Computed values

HSE12s run on As1 P3, Te incorporated on the As sublattice (Te_As) in a sheet, 1 in 12 (remark: doubtful) finished: conduction band minimum below the vacuum level = 4.22 eV
MACE-MPA-0 (machine-learned potential) run on Bi1 Ca1 Cu1 (P63mc, #186), (10-10) facet, 11.9 Å film finished: surface energy = 0.68 J m⁻²
DFT (LDA) run on Al3B2P4As (Cm) (remark: doubtful) finished: me* = 0.34 m0
HISS+SOC run on Ag1 Ba1 Ge2 Mg1 (I-4m2, #119) finished: electronic DOS in a window of about ±0.2 eV centered on the Fermi energy = 0.220 states/eV per atom
rev-vdW-DF2 run on In3 Se1 (R-3m, #166), (11-20) facet, 5.9 Å film finished: workfunction = 4.11 eV
DFT-r2SCAN run on B3 Co4 (C2/c, #15) finished: a-axis lattice constant = 6.299 Å, lattice parameter b = 4.932 Å, c lattice constant = 7.509 Å
DFT-HSE06 run on Cd1 Mg1 Se3 Zn1 (P63mc, #186), (10-10) facet, 10.8 Å film finished: surface energy = 0.32 J m⁻²
DFT-HSE06 run on Co2 Ni1 Ta1 (R-3m, #166), (0001) facet, 18.5 Å film finished: electronic DOS in a window of about ±0.2 eV centered on the Fermi energy = 0.214 states/eV per atom, near-EF spin polarization = 5.09 %, largest on-site spin moment = 1.486 Bohr magnetons
DFT-PBEsol run on Cs3 P1 S3 (R3m, #160), neutral antisite P on the S sublattice (P_S), 28-atom cell, from the pure elements finished: defect formation energy = 2.24 eV
PET-OMat-S (machine-learned potential) run on Ge1 Sb1 Te3 (C2/m, #12) finished: cell volume per atom = 31.1 Å³ per atom
vdW-DF2 run on Mo1 Si1 Ta1 (Pnma, #62), (100) facet, 10.2 Å film finished: surface energy = 2.44 J m⁻²
DFT-r2SCAN run on Be1 Cu2 Si1 Te4 (I-42m, #121), Cd incorporated on the Cu sublattice (Cd_Cu), 12.5% Cd finished: a-axis lattice constant = 5.885 Å, c lattice constant = 11.94 Å, mean dopant-site bond length (CN = 4) = 2.765 Å, volumetric strain based on volume per atom = 2.943 %
DFT-PBEsol run on N3 Nb1 Ti1 Zr1 (C2/c, #15), (010) facet, 4.7 Å film finished: workfunction = 3.10 eV
DFT-HSE06 run on Pt1 Te5 (Cmmm, #65), (100) facet, 6.2 Å film finished: workfunction = 5.01 eV
DFT-r2SCAN run on Cr4 Mo5 (I4/mmm, #139), W incorporated on the Mo sublattice (W_Mo) (14-fold site), 10% W finished: electronic DOS in a window of about ±0.4 eV centered on the Fermi energy = 0.683 states/eV per atom
DFT-r2SCAN run on Ba2 Cu2 Hf1 S5 (C2/m, #12) finished: smallest interatomic separation = 2.305 Å